First-principles data

Crystal & Symmetry & System & Functional & Remark & Result \\
\hline
triclinic Mo4Gd2O15 & P-1 & - & r²SCAN & - & E_f -2.58 eV atom⁻¹ \\
delta-LiV2O5 & Cmcm & - & r²SCAN & - & largest atomic magnetic moment 0.35 Bohr magnetons; magnetic polarization J 0.00 T; FM stabilisation energy against the most favourable competing order -13 meV per magnetic atom \\
hexagonal Ni2Si3 & P6_3/mmc & - & LDA & - & atomic volume 12.5 Å³/atom \\
Ag2CuAsO4 & P1 & (-111) surface & r²SCAN & - & surface formation energy 0.49 J/m2 \\
orthorhombic GaHfGe (131) surface & Cmcm & - & r²SCAN & on (131), C next to Hf, H to Ga and Hf & Ea(CH4(g) dissociative adsorption, r2SCAN) 0.692 eV; Ea(CH4* dissociation, r2SCAN) 0.91 eV; CH4 dissociation TS energy (r2SCAN) 0.69 eV; EFS(CH4 dissociation, adjacent fragments, r²SCAN) 0.34 eV \\
ScFe3Si2 & P6/mmm & - & r²SCAN & - & elastic shear modulus 105 GPa; Young's modulus E 257 GPa \\
tetragonal SnPd7Sb2 (116) surface & I4/mmm & - & r²SCAN & - & surface formation energy 1.02 J/m2 \\
hexagonal CdRh6Si3As & P-6m2 & - & r²SCAN & - & atomic volume 14.4 Å³/atom \\
triclinic K2N2O5 & P1 & - & HSE06 & - & theoretical minimum direct energy gap 4.34 eV \\
rhombohedral SnIn2ZnO6 & R3 & - & HSE06 & - & theoretical bandgap energy 2.97 eV \\
orthorhombic Ir13Fe3 & Amm2 & - & r²SCAN & - & net magnetic moment μ 0.00 μB per atom \\
cubic Pb15BaSe16 & Im-3m & - & HSE06 & - & theoretical bandgap energy 0.81 eV \\
monoclinic copper germanium telluride (Cu2GeTe3) & Cc & - & r2SCAN+rVV10 & - & elastic shear modulus 26 GPa; Young's modulus E 68 GPa \\
orthorhombic Mg7Tm (001) surface & Cmcm & - & RPBE & - & DFT-RPBE adsorption energy E_ads of H -0.51 eV \\
monoclinic Bi2CaSe4 & P2/m & - & HSE06 & - & E_f -0.85 eV atom⁻¹ \\
orthorhombic VCuK2Se4 & Fddd & temperature: 300, doping: 20 & r2SCAN with spin-orbit coupling & - & conductivity effective mass at an electron concentration of 10²⁰ cm⁻³ and 300 K 2.89 m_0; maximum n-type power factor at 300 K (τ = 10 fs) 9.5 μW/(cm K²); peak thermoelectric power factor (PF) for electrons along the most favorable axis at 300 K with a constant relaxation time of 10 fs 17.0 μW/(cm K²); p-type conductivity mass at 300 K and a doping level of 10²⁰ cm⁻³ 1.79 m_0; peak thermoelectric power factor (PF) for holes at 300 K with a constant relaxation time of 10 fs 11.5 μW/(cm K²); p-type PF_max (best axis, 300 K, τ = 10 fs) 31.0 μW/(cm K²) \\
monoclinic AlGa3Y3 & C2/m & - & r²SCAN & - & theoretical bandgap energy 0.00 eV \\
monoclinic Y5SiTe5 & C2/m & - & r2SCAN+rVV10 & - & calculated density 5.48 g/cm3; energy relative to competing phases 0 meV atom⁻¹; cohesive energy (E_coh) 5.11 eV atom⁻¹; D(EF) 0.22 per eV per atom \\
Fe3Si & Fm-3m & (110) surface & r²SCAN & - & r2SCAN-calculated oxygen adsorption energy ΔE_O -0.98 eV \\
YAl2Si2 & P-3m1 & (10-11) surface & r²SCAN & on (10−11), next to Al & Ea(H2* dissociation, r2SCAN) 0.84 eV; Ea(H2(g) dissociative adsorption, r2SCAN) 0.666 eV; EFS(H2 dissociation, adjacent fragments, r²SCAN) -0.93 eV; H2 dissociation TS energy (r2SCAN) 0.67 eV \\
SrAg26F27 & Fm-3m & (111) surface & r²SCAN & - & surface formation energy 0.48 J/m2 \\
monoclinic Sc5S2 & C2/c & - & r²SCAN & - & calculated density 3.38 g/cm3; energy relative to competing phases 95 meV atom⁻¹; cohesive energy (E_coh) 4.84 eV atom⁻¹; D(EF) 0.83 per eV per atom \\
Hf5TaGe4 & P4/m & (111) surface & r²SCAN & - & surface formation energy 2.05 J/m2 \\
hexagonal Ga3Zr10Sb3 (0001) surface & P-62m & - & the study of adsorption in HSE06 (starting from r2SCAN's structures) & on one of two sides that nearly tie & hybrid-DFT (HSE06) adsorption energy for *H -1.709 eV \\